clean TiSi2(001) with the C54 structure, reaction Hf(NMe2)4 → Hf(NMe2)3* + NMe2* (Hf(NMe2)4 = tetrakis(dimethylamido)hafnium), supercell area of 1.57 nm² by rev-vdW-DF2//r²SCAN+rVV10 (remark: r2SCAN+rVV10 missed its lab check on barriers; the slab has a lower form) => reaction barrier from the adsorbed state 0.58 eV, apparent barrier (transition state vs. separated reactants) -2.61 eV
isolated W⁰–Ir⁰ atom pair, lowest potential curve found, separated-atom asymptote set to zero by scalar-relativistic PBE0 (remark: not checked against measurements) => energy relative to the separated atoms at R = 0.45 Å 7502.5 eV, energy relative to the separated atoms at R = 0.5 Å 5276.0 eV, energy relative to the separated atoms at R = 0.6 Å 2660.0 eV, energy relative to the separated atoms at R = 0.7 Å 1447.6 eV, energy relative to the separated atoms at R = 0.8 Å 822.2 eV, energy relative to the separated atoms at R = 0.9 Å 479.3 eV
wurtzite-structure GaN containing 16.7 at.% magnesium and 16.7 at.% silicon relative to total cations, cell and ions relaxed to zero stress, single Ga32Mg8Si8N48 SQS cell by HSE06 (remark: not checked against measurements) => static k value perpendicular to the c-axis at fixed strain 9.28, static dielectric constant along c at fixed strain 10.28
H-terminated In0.25Ga0.75N(0001), reaction Mg(C5H5)2(g) + H* → MgC5H5* + C5H6(g) (exchange with a surface group; the molecule's C atom bonds to the surface group's H atom, and the rest of the molecule stays on the surface) at a surface Ga atom, fractional H surface coverage 0.75, slab supercell with 1.11 nm² surface area per side by transition-state theory on r²SCAN+rVV10 (remark: not checked against measurements; one random arrangement of the alloy; the products lie above the transition state) => log10(k/s⁻¹) from an intermediate at 700 °C 7.1, log10(k/s⁻¹) from an intermediate at 900 °C 8.1, log10(k/s⁻¹) from an intermediate at 1100 °C 8.9
4H-SiC (P6_3mc), F(i)–V(Si) center, 4H polytype, charge 0, spin 3/2, on the hexagonal site of Si, about Cs symmetry, nucleus: C with 4 Si at 1.88 to 1.89 Å, 2.87 Å from the atom with the most spin, mean of 2 alike by HSE06 (remark: a state with opposed spins is lower; not HSE06's ground state) => A_iso(¹³C) 5.46 MHz, dipolar ¹³C hyperfine coupling constant T (A∥ = a_iso + 2T) 1.35 MHz, spin density integrated over the atom's Voronoi cell 0.036 electrons, integrated s spin density inside the atomic PAW sphere 0.003 electrons, Np↑ − Np↓ in the atom's PAW sphere 0.019 electrons
amorphous In-Zn mixed oxide with a molar In-to-Zn ratio of 2:1, 48 In atoms, defect-free quenched configuration #2 by r²SCAN (remark: such values missed their lab check, which had only other elements; a learned potential made the glass) => avg. ¹¹⁵In QCC magnitude (C_Q, all sites) 189 MHz, magnitude of the ¹¹⁵In quadrupole coupling constant C_Q averaged over the 20 atoms with 5 O nearest neighbors 186 MHz, magnitude of the ¹¹⁵In quadrupole coupling constant C_Q averaged over the 27 atoms with 6 O nearest neighbors 191 MHz
H2S on Si(111) whose top Si atoms each carry one OH, coverage 0.87 × 10¹⁴ cm⁻², molecular state by rev-vdW-DF2//r²SCAN+rVV10 (remark: not checked against measurements; an idealized termination) => adsorption energy (negative if bound) -0.44 eV
the gas-phase dissociative ionization e⁻ + InMe2(NHMe) → InMe(NHMe) + CH3⁺ + 2 e⁻ by ωB97M-V//ωB97X-D3(BJ) (remark: not checked against measurements) => thermodynamic threshold energy at 0 K 12.50 eV
Nb1 Si2 (P6_222), Ti(Nb) defect by RPBE (remark: not checked against measurements) => ΔEf relative to the most stable Ti site (Nb-rich limit set by E_f = 0 for a native defect) 0.94 eV, ΔEf relative to the most stable Ti site (Si-rich limit set by E_f = 0 for a native defect) 0.00 eV, formation energy relative to the most stable Ti site, at the midpoint of the chemical potential range 0.00 eV
amorphous In-Ga-Zn oxide (In:Ga:Zn = 2:1:1), Ga atom (bonded to 4 O; 2.57 Å from the defect) at an O vacancy (charge +2; the missing O was bonded to 1 In and 2 Ga; nearest metals In at 2.0 Å, Ga at 2.6 Å, Ga at 2.7 Å, Zn at 3.1 Å and Zn at 3.3 Å) by r²SCAN (remark: not checked against measurements; a learned potential made the glass; without the cell's charged background, about 0.2 eV higher per unit of positive charge; with the core hole its sign may differ) => initial-state gallium 1s core-electron binding energy minus its mean value in the film without defects 0.37 eV, initial-state Ga 1s core-level binding energy shift relative to the same atom in the defect-free structure 0.35 eV
amorphous In-Ga-Zn oxide (In:Ga:Zn = 1:3:2), O atom (bonded to 1 In and 2 Ga; 3.36 Å from the defect) at an O vacancy holding one H (charge +1; as H on metal; the missing O was bonded to 2 Ga and 1 Zn; nearest metals Ga at 1.9 Å, Zn at 1.9 Å, Ga at 2.4 Å, Ga at 3.7 Å and Zn at 3.9 Å) by r²SCAN (remark: not checked against measurements; a learned potential made the glass; without the cell's charged background, about 0.2 eV higher per unit of positive charge; with the core hole its sign may differ) => initial-state oxygen 1s core-electron binding energy minus its mean value in the film without defects 0.52 eV, initial-state O 1s core-level binding energy shift relative to the same atom in the defect-free structure 0.56 eV
Cu/Co(0001) (single adatom, 1.5% biaxial tensile strain) by RPBE => shortest interatomic distance to Co at the top of the lowest hopping barrier 2.38 Å, Δz from the clean surface's topmost atom, at the saddle point of the hop with the lowest activation energy 1.95 Å, q_Bader at the saddle point of the easiest hop -0.01 e, size of the adatom's Hirshfeld spin moment at the activated state of the easiest hop 0.06 μB